Simulation summary

amorphous Si3N4 with 4.3×10¹⁴ cm⁻² NH2 and 4.3×10¹⁴ cm⁻² NH, hexamethyldisilazane adsorbed, cell footprint 1.16 nm²
functional: transition-state theory on rev-vdW-DF2//r²SCAN+rVV10
remark: not checked against measurements; one patch of a glass that a learned potential made; the slab has a lower form
Arrhenius activation energy of molecular desorption at 250 °C: 0.63 eV
150 °C rate constant for desorption as the intact molecule, as log10(k/s⁻¹): 10.6
250 °C rate constant for desorption as the intact molecule, as log10(k/s⁻¹): 12.1
350 °C rate constant for desorption as the intact molecule, as log10(k/s⁻¹): 13.1

Al(CH3)Cl2(a) → AlCl2(a) + CH3(a) at the Al-terminated RuAl(100) surface
functional: RPBE//rev-vdW-DF2
remark: this method puts whole depositions too far uphill
reaction energy for separately adsorbed reactants and products: 0.60 eV

CaZnSn (P63mc), r2SCAN structure
functional: r2SCAN
mean Fermi velocity vF: 5.76 ×10⁵ m/s

the transition state of the gas-phase protolysis AlH(CH3)2 + HCl → AlH(CH3)Cl + CH4, singlet path
functional: ωB97X-D3(BJ)
length of the developing hydrogen–carbon bond: 1.67 angstrom
BO_Mayer(H–C) of the forming bond: 0.19

the gas-phase dissociation ZrHCl → ZrCl + H
functional: PBE0-D3(BJ)//ωB97X-D3(BJ)
remark: not checked against measurements; a ground state's spin is unsure
bond dissociation energy at 0 K: 2.95 eV

vitreous Zr2Al2O7, reaction Al-O + NH3 → Al-NH2 + H-O of one molecule with one Al-O bond, at one 1.96 Å bond picked as typical, with the attacked Al bonded to 5 O, and the leaving O to 1 Al and 2 Zr at angles of 102° and 139° to the bond, at the transition state
functional: r²SCAN+rVV10
remark: a learned potential made the glass; other bonds change too; the attacked bond doesn't fully break
imag. freq. (rest of host fixed): 643 1/cm
Al···O separation of the attacked centre and the leaving atom: 2.82 angstrom
distance between the attacked Al and the N of the molecule: 1.93 angstrom
internuclear distance r from the transferred H to the N of the attacking molecule: 2.15 angstrom
r(leaving O···transferred H): 0.97 angstrom

dissociative ionization of gaseous GaH2(NH3) into GaH(NH3) + H⁺ + 2 e⁻ by electron impact
functional: CCSD(T)//ωB97X-D3(BJ)
remark: not checked against measurements
0 K thermochemical threshold energy: 15.58 eV

clean (100) surface of TiN, reaction RuO4 → RuO3* + O* at a full inhibitor layer of N,N-dimethylaniline (bound by PhNMe2 → C8H10N* + ½ H2; 2.2 per nm²), in-plane cell area 1.78 nm², pressure of the gas 10 Pa
functional: transition-state theory on r²SCAN+rVV10
remark: not checked against measurements; an unconfirmed saddle; its electronic state is in doubt; with estimated vibrations
log10(net TOF / s⁻¹) at 150 °C, without competing reactions: 4.3
log10(net TOF / s⁻¹) at 250 °C, without competing reactions: 4.3
log10(net TOF / s⁻¹) at 350 °C, without competing reactions: 4.2

clean Rh(111) surface, surface Rh atom (bonded to 9 Rh, and to F of the adsorbate; 0.1 Å above the adsorbate-free surface's top heavy atom; one of 3 alike) beside intact adsorbed WF6, 1.01 nm⁻² coverage
functional: r²SCAN on r²SCAN+rVV10 geometries
initial-state Bader charge of Rh (no core hole): 0.16 e
QTAIM charge of Rh in the presence of the core hole, including the hole's charge: 0.03 e
initial-state Rh 3d5/2 CLS range over like atoms (max − min): 0.12 eV

the reaction Ni(Cp)* + H* → Ni* + CpH* on Si-terminated NiSi2(111)
functional: r²SCAN+rVV10//rev-vdW-DF2
remark: this method puts whole depositions too far uphill
reaction energy for separately adsorbed reactants and products: -0.03 eV

CH3N(CH3)CH2CN(CH3)CH3* dissociation into CH3N(CH3)CCH2* and N(CH3)2* on the Al/Ni-terminated NiAl(110) surface
functional: RPBE//rev-vdW-DF2
barrier height from the adsorbed reactant to the transition state: 0.56 eV

heavily arsenic-doped 3C-SiC (F-43m, doping concentration 3.0×10²¹ cm⁻³, 6.25% C-site substitution), periodically repeated neutral dopants, lattice constants fixed at the undoped r2SCAN values, no SOC
functional: LAK on r²SCAN geometries
remark: the same calculation in HSE06 missed its lab check
computed band-gap change ΔEg for jellium electron doping of the pure host to the same carrier concentration: -0.103 eV
optical effective mass for the same electron doping modelled by a uniform neutralising background instead of dopants: 0.414 m_0
bare free-carrier plasmon energy of the impurity-free host with the same number of added electrons in jellium: 3.17 eV

amorphous In-Ga-Zn oxide (In:Ga:Zn = 2:1:2), O atom (bonded to 1 In, 1 Ga and 1 Zn; 2.83 Å from the defect) at an O vacancy holding one H (charge -1; as H on metal; the missing O was bonded to 2 In, 1 Ga and 1 Zn; nearest metals Zn at 1.9 Å, In at 2.0 Å, In at 2.5 Å, Ga at 2.6 Å and Zn at 3.2 Å)
functional: LAK on r²SCAN geometries
remark: such values missed their lab check; a learned potential made the glass; metals trap two of the electrons, and in HSE06 such forms are almost never as stable as charge +1
C_Q(¹⁷O): 4.48 MHz

MeOH adsorbed on fluorinated β-Ga2O3(010), with 2.9 terminal F and 8.7 bridging F per nm², molecular adsorption, coverage 0.73 nm⁻²
functional: r²SCAN+rVV10
remark: the surface is metastable, as it has a lower form
net QTAIM charge of the adsorbate: 0.11 e
vacuum energy level shift on adsorption: -0.58 eV

reaction Ir(CH2CHCHCH2)Cp(g) + 15/2 chd(g) → Ir(s) + 17/2 C6H6(g) + 4 H2(g) + 3 CH4(g), chd: 1,3-cyclohexadiene
functional: ωB97M(2) with measured sublimation enthalpies
remark: the same calculation in ωB97M-V missed its lab check
reaction enthalpy ΔH at T = 298 K: -5.52 eV

unsupported (111) nanosheet comprising 5 cationic layers of orthorhombic Pca21-ZrO2, polar axis along c, 1×2 cell, OH⁻ added to the positive face and H⁺ to the negative face, 1 of each per 92 Å² cell
functional: r²SCAN on r²SCAN+rVV10 geometries
remark: not checked against measurements; sensitive to the arrangement of H
vacuum level difference between the polar faces (positive minus negative): -0.74 eV